With r²SCAN+rVV10, we obtain for KBSe3 (Cc) (no spin) a volume per atom of 24.9 Å^3/atom.
With r²SCAN+D4, we obtain for triclinic ClI3 (P-1, triclinic) a net spin moment of 0.00 μB/atom.
Calculations on RbFeZnP2 (I-4m2) with hybrid DFT (HSE06) yield a bandgap calculated with the HSE06 hybrid functional of 0.94 eV.
With hybrid DFT (HSE06), we obtain for tetragonal MnO6SbSr2 (I4/mmm, tetragonal) a calculated band gap of 1.19 eV.
With DFT (r2SCAN), we obtain for Li4CuNBr2 (Immm) a shear modulus of 21 GPa and a modulus of elasticity of 52 GPa.
Calculations on monoclinic Be3F2H4 (C2, monoclinic) with hybrid DFT (HSE06) yield a volume per atom of 9.1 Å^3/atom.
With DD-r²SCANH with spin-orbit coupling, we obtain for orthorhombic intermetallic Zr3Rh2IrBi3 (Imm2, orthorhombic) a calculated band gap of 1.37 eV.
With DFT (r2SCAN), we obtain for rhombohedral F3O3SbZr (R3, rhombohedral) an enthalpy of formation of -2.78 eV per atom.
With DFT (r2SCAN), we obtain for orthorhombic thallium osmium oxide (Tl3OsO5) (Pmma, orthorhombic) an enthalpy of formation of -0.98 eV per atom.
Calculations on rhombohedral KO12Sb5 (R3m, rhombohedral) with DFT (r2SCAN) yield an enthalpy of formation of -1.53 eV per atom.
With r²SCAN+U, we obtain for rhombohedral copper chromium oxide (CuCrO2) (R-3m, rhombohedral) a net spin moment of 0.00 μB/atom.
Calculations on Li3AlSiO5 (Pna21) with DFT (r2SCAN) yield a calculated minimum direct band gap of 5.88 eV.
With r²SCAN+rVV10, we obtain for orthorhombic cesium gold chloride (Cs2AuCl4) (Cmmm, orthorhombic) a volume per atom of 33.0 Å^3/atom.
With DFT (r2SCAN), we obtain for monoclinic N2OU3 (C2/m, monoclinic) an enthalpy of formation of -1.88 eV per atom.
With DD-r²SCANH with spin-orbit coupling, we obtain for tetragonal cesium calcium chloride (Cs2CaCl4) (I4/mmm, tetragonal) a difference between the lowest direct and fundamental band gaps (E_dir − Eg) in DD-r2SCANH of 0.04 eV.
With hybrid DFT (HSE06), we obtain for Rb2LiTlF6 (Fm-3m) an enthalpy of formation of -2.54 eV per atom.